Calculated properties

I41/amd Mo2N(001) on P63/mmc Zn(0001) by r2SCAN+rVV10 => work of separation per unit area 2.09 J/m², d_min (film–substrate) 2.40 angstrom, contact potential difference V_CPD -0.648 eV
Pm-3m CsPbBr3(110) on P63/mmc Al5C3N(0001) by r2SCAN+rVV10 with HSE06 band edges => hole barrier from CsPbBr3 into Al5C3N -0.432 eV, electron barrier from Al5C3N into CsPbBr3 -1.71 eV
P21/c MoO2(010)/I41/amd Mg2NF(001) stack by r2SCAN+rVV10 => d_min (film–substrate) 1.70 angstrom, interfacial dipole energy 2.53 eV
Ti(0001)–ML GaS interface by r2SCAN+rVV10 with HSE06 band edges (remark: the sheet didn't stay whole; this method failed a lab check: a barrier's change between two contacts, against spectra) => n-type Schottky barrier 1.73 eV, p-type Schottky barrier 1.54 eV
I4/mmm TiGa3(101)/C2/m Pt3Si(11-1) stack, fit 2 by r2SCAN+rVV10 => work of separation per unit area 3.45 J/m², d_min (film–substrate) 2.39 angstrom, contact potential difference V_CPD -0.913 eV
ZrO2 with a Ti metal gate by r2SCAN (remark: a learned potential made the glass) => work function of the separated electrode 3.74 eV, work of separation W_sep without relaxation 4.97 J/m²
V3Si on Si(111), with segregated S by r2SCAN with HSE06 band edges (remark: this method failed a lab check: a barrier's change on adding atoms) => n-type Schottky barrier 0.637 eV, p-type Schottky barrier 0.482 eV
Cmc21 Al4CO4(010)/Pnma SnS(100) stack by r2SCAN+rVV10 => work of separation per unit area 0.286 J/m², d_min (film–substrate) 2.80 angstrom, interfacial dipole energy -0.261 eV
SrMg2O3 [P-3m1] by DD-r2SCANH with spin-orbit coupling => DD-r2SCANH minimum direct gap minus fundamental gap 0.41 eV
P63/mmc WSe2(0001)/Fm-3m PbS(100) stack by r2SCAN+rVV10 => work of separation per unit area 0.402 J/m², d_min (film–substrate) 3.60 angstrom, interfacial dipole energy 0.0688 eV
Fm-3m NbN(100)/P-4m2 InGaAs2(100) [zincblende (110)] stack by r2SCAN+rVV10 (remark: this method failed a lab check: work of separation) => work of separation per unit area 1.07 J/m²
Pbcm PbO(100) covered by P42/mnm SnO2(100), fit 2 by r2SCAN+rVV10 with HSE06 band edges => hole barrier from SnO2 into PbO -2.37 eV, electron barrier from PbO into SnO2 -2.42 eV